Computed values

MEAM (force field) predicts that MoPt$_4$ in No. 87 has a single-crystal elastic constant C44 of 86.86 GPa, a Poisson's ratio (Hill) of 0.386, a polycrystalline P-wave velocity of 4.291 km s⁻¹, a v$_t$ (polycrystal) of 1.847 km s⁻¹ and a Debye temperature from elastic wave velocities of 252.4 K.